According to HSE06, an O vacancy with added 2 H near the interface of SiO2 on relaxed Si0.25Ge0.75(001) (0.0 Å into the amorphous SiO2 from interface 1) (remark: one site in one model; shallow levels aren't counted) has a charge state stable throughout the band gap of Si<sub>0.25</sub>Ge<sub>0.75</sub> of 0.00 e.